{"formula": "CuGa5Se8", "sg": "P-42m", "xc": "DFT-PBEsol", "formation energy per atom [eV/atom]": -0.5}